{"compound": "In4AsBi3", "space_group": "Pmm2", "method": "SevenNet-l3i5 (machine-learned potential)", "E_form [eV/atom]": -0.02}
{"compound": "Mg2CdTe2Se", "space_group": "Cmc21", "method": "DFT-r2SCAN", "E_form [eV/atom]": -0.99}
{"compound": "In2 Ni1 Pd1 Ti2 Zn2", "space_group": "P-4m2", "method": "MS-PBEl", "E_form [eV/atom]": -0.32}
{"compound": "As4 Ga1 In6 P3", "space_group": "R3m", "method": "SCAN", "remark": "doubtful: it includes the strain energy of another functional's geometry", "E_form [eV/atom]": -0.32}
{"compound": "S2 Sc2 Se2 Sn1", "space_group": "Cm", "method": "r2SCAN+SOC", "E_form [eV/atom]": -1.58}
{"compound": "Ga1 Ta2", "space_group": "I4/mmm", "method": "optB86b-vdW", "E_form [eV/atom]": -0.12}
{"compound": "As2 Ga5 N2 P1", "space_group": "R3m", "method": "DFT-r2SCAN", "E_form [eV/atom]": -0.23}
{"compound": "Pd4 Si3 Sn1 Y2", "space_group": "Amm2", "method": "DFT-HSE06", "E_form [eV/atom]": -1.00}